{"compound": "PrAuGe", "space_group": "P63mc", "method": "DFT (r2SCAN)", "permittivity at 633 nm (ε1)": -4.8, "permittivity at 633 nm (ε2)": 19}
{"compound": "VMoO5", "space_group": "Cm", "method": "r2SCAN+U+rVV10", "electron density of states mass [m_e]": 6.6, "effective density of conduction states at 300 K [per cm³]": 4.2e+20, "distance to the next conduction band of its spin [eV]": 0.28, "distance to the conduction bottom of the other spin [eV]": 0.30, "hole mass [m_e]": 2.8, "hole density of states mass [m_e]": 4.0}
{"compound": "tetragonal Sr2RuIrSi2 (strontium ruthenium iridium silicide)", "space_group": "P-4m2, #115", "method": "DFT (r2SCAN)", "absorption of a small sphere in water (400 to 700 nm) [μm²/μm³]": 22, "absorption of a small sphere in water (700 to 1350 nm) [μm²/μm³]": 8.5}
{"compound": "triclinic ZrI5 (zirconium iodide)", "space_group": "P-1, #2", "method": "r2SCAN+rVV10", "energy above hull [meV/atom]": 64, "cohesive energy [eV/atom]": 3.03, "density [g/cm³]": 4.67, "formation energy with spin-orbit coupling [eV/atom]": -0.808}
{"compound": "TmWO4Br", "space_group": "P-1", "method": "DFT (r2SCAN)", "distance to the next valence band [eV]": 0.51}
{"compound": "tetragonal La2Pt4AlGe3 (lanthanum platinum aluminum germanide)", "space_group": "P-4m2, #115", "method": "DFT (r2SCAN)", "electrons per atom (filled shells, La 5d)": 2.1, "band centre from the Fermi level (filled shells, La 5d) [eV]": -2.76, "electrons per atom (filled shells, La 4f)": 0.2, "band centre from the Fermi level (filled shells, La 4f) [eV]": -2.24, "electrons per atom (filled shells, Pt 5d)": 9.0, "band centre from the Fermi level (filled shells, Pt 5d) [eV]": -3.85}
{"compound": "Sc3CrAl3Si2", "space_group": "P-62m", "method": "DFT (r2SCAN)", "largest spin moment within a sphere [μB]": 2.81}
{"compound": "orthorhombic KYbMo2O8 (potassium ytterbium molybdenum oxide)", "space_group": "Pbcn, #60", "method": "hybrid DFT (HSE06)", "computed band gap [eV]": 4.39}